formula; symmetry; method; volume [Å³ per atom]
CeSTe; No. 62; r²SCAN+rVV10; 25
B4CrNd; No. 55; r²SCAN; 11